DFT-PBEsol run on AlGaMgO4 in R3m, neutral O vacancy (next to 1 Ga and 3 Mg), 28-atom cell finished: mean outward shift of the defect site's first shell of neighbours = -0.145 Å, largest shift of a host atom = 0.696 Å
PBE+D3(BJ) run on InGa3Se3S in P3m1, neutral Se vacancy (site 1 of 3), 32-atom cell finished: mean outward shift of the defect site's first shell of neighbours = -0.264 Å, largest shift of a host atom = 0.275 Å
DFT-PBEsol run on sulvanite Cu3NbS4 in P-43m, neutral Cu-on-Nb antisite, 32-atom cell finished: mean outward shift of the defect site's first shell of neighbours = -0.046 Å, largest shift of a host atom = 0.069 Å
DFT-PBEsol run on Ag₃Li₃Cl₅Br in P3m1, trigonal, V_Ag× (site 2 of 3), 36 atoms per supercell finished: mean outward shift of the defect site's first shell of neighbours = 0.030 Å, largest shift of a host atom = 0.282 Å
DFT-PBE run on rutile-type chromium dioxide, V_Cr×, 24 atoms per supercell finished: mean outward shift of the defect site's first shell of neighbours = 0.177 Å, largest shift of a host atom = 0.231 Å
DFT-r2SCAN run on Hf3TaSi8 in C222, neutral Ta-on-Hf antisite (next to 4 Hf and 10 Si), 24-atom cell finished: mean outward shift of the defect site's first shell of neighbours = -0.016 Å, largest shift of a host atom = 0.035 Å
DFT-PBEsol run on Al₂GaIn₃N₆ in P3m1, trigonal, In_Al× (site 2 of 2), 36 atoms per supercell finished: mean outward shift of the defect site's first shell of neighbours = 0.204 Å, largest shift of a host atom = 0.216 Å
DFT-PBE run on GeSiO₄ in P2/c, monoclinic, V_Si×, 24 atoms per supercell finished: mean outward shift of the defect site's first shell of neighbours = 0.121 Å, largest shift of a host atom = 0.148 Å